Calculated properties

| crystal | symmetry | theory | remark | CBM effective mass [m0] |
|---|---|---|---|---|
| MgCdGe2P4 | I-4, tetragonal | LDA | doubtful | 0.23 |
| ScSiSe3 | R-3 | rVV10 | - | 0.96 |